Computed values

[r2SCAN-L] TaTi2Fe (space group Ama2) (remark: doubtful: it includes the strain energy of another functional's geometry): formation energy referenced to the Pm-3n phases of Ta₃Fe and Ti₃Fe = -14.05 meV atom⁻¹